DFT results

ReK₄CsO₆ (space group C2/m) | r2SCAN meta-GGA | energy separation between the two highest valence bands: 0.04 eV
C₁₁H₁₂F₆ (space group P1̄) | r²SCAN+rVV10 | energy separation between the two highest valence bands: 0.09 eV
ThRa₂S₄ (space group Pbam) | r²SCAN+rVV10 | energy separation between the two highest valence bands: 0.00 eV
ScBa₃P₃ (space group P2₁/c) | r²SCAN+rVV10 | energy separation between the two highest valence bands: 0.00 eV
Pb₂P₂O₇ (space group P1̄) | r2SCAN meta-GGA | energy separation between the two highest valence bands: 0.01 eV
CaSiO3 (space group P21/m) | r2SCAN meta-GGA | energy separation between the two highest valence bands: 0.16 eV
C₁₃H₁₇BrN₂O (space group P2₁) | r²SCAN+rVV10 | energy separation between the two highest valence bands: 0.00 eV
RaPoI (space group Immm) | r²SCAN+rVV10 | energy separation between the two highest valence bands: 0.09 eV
K3PmSm2O6 (space group C2/m) | r2SCAN meta-GGA | energy separation between the two highest valence bands: 0.00 eV
SrCa8Sb6 (space group R-3) | r²SCAN+rVV10 | energy separation between the two highest valence bands: 0.48 eV
CaGe2O5 (space group P-1) | r2SCAN meta-GGA | energy separation between the two highest valence bands: 0.17 eV
Be4WO7 (space group F-43m) | r2SCAN meta-GGA | energy separation between the two highest valence bands: 0.00 eV
BaHf(BO3)2 (space group R-3c) | r2SCAN meta-GGA | energy separation between the two highest valence bands: 0.00 eV
CuYFr₂Cl₆ (space group Fm3̄m) | r²SCAN+rVV10 | energy separation between the two highest valence bands: 0.00 eV
B3N3H12 (space group Pbcm) | r²SCAN+rVV10 | energy separation between the two highest valence bands: 0.00 eV
CaLi₂SiO₄ (space group I4̄2m) | r2SCAN meta-GGA | energy separation between the two highest valence bands: 0.24 eV
Bi₃GaBa₃ (space group Cmce) | r²SCAN+rVV10 | energy separation between the two highest valence bands: 0.00 eV
SnInTlBr₆ (space group P312) | r²SCAN+rVV10 | energy separation between the two highest valence bands: 0.82 eV
ReBa₂RbO₆ (space group P2₁/c) | r2SCAN meta-GGA | energy separation between the two highest valence bands: 0.00 eV
SrSiAs₂ (space group I4̄2d) | r²SCAN+rVV10 | energy separation between the two highest valence bands: 1.38 eV
PaK₃Se₈ (space group I4̄2m) | r²SCAN+rVV10 | energy separation between the two highest valence bands: 0.36 eV
Rb₂GeBr₂F₄ (space group I4/mmm) | r²SCAN+rVV10 | energy separation between the two highest valence bands: 0.00 eV
Li₃IO₄ (space group Pmn2₁) | r2SCAN meta-GGA | energy separation between the two highest valence bands: 0.00 eV
Cd₃Cs₄F₁₀ (space group I4/mmm) | r2SCAN meta-GGA | energy separation between the two highest valence bands: 0.00 eV